DFT results

isolated slab with 6 metal-atom layers built from bulk ferroelectric Pca21 Hf0.5Zr0.5O2 in the (111) orientation, polar along c, Hf and Zr ordered in alternate layers, positive face carrying 1 extra OH⁻ and negative face 1 extra H⁺ per 45 Å²
functional: r²SCAN+rVV10
remark: not checked against measurements
polar displacement at the film centre normalised to bulk, projected on the bulk polarisation direction: 104 %
size of the in-plane polar shift between the cation and anion sublattices in the middle of the film: 0.242 Å
out-of-plane cation displacement relative to the anions at the slab centre (towards the positive face): 0.177 Å

isolated slab with 5 metal-atom layers built from bulk ferroelectric Pca21 ZrO2 in the (111) orientation, top and bottom surfaces each losing 1 O per 46 Å² cell and gaining 2 Cl per O lost, polar direction c
functional: r²SCAN+rVV10
remark: not checked against measurements; it may have no barrier to the lower form; only metastable
polar displacement at the film centre normalised to bulk, projected on the bulk polarisation direction: 62 %
size of the in-plane polar shift between the cation and anion sublattices in the middle of the film: 0.179 Å
out-of-plane cation displacement relative to the anions at the slab centre (towards the positive face): 0.060 Å

isolated slab with 6 metal-atom layers built from bulk ferroelectric Pca21 HfO2 in the (011) orientation, 3 adsorbed H2O per face in a 37 Å² cell, negative face given 1 H⁺ taken from the positive face, polar direction c
functional: r²SCAN+rVV10
remark: not checked against measurements
polar displacement at the film centre normalised to bulk, projected on the bulk polarisation direction: 106 %
size of the in-plane polar shift between the cation and anion sublattices in the middle of the film: 0.204 Å
out-of-plane cation displacement relative to the anions at the slab centre (towards the positive face): 0.226 Å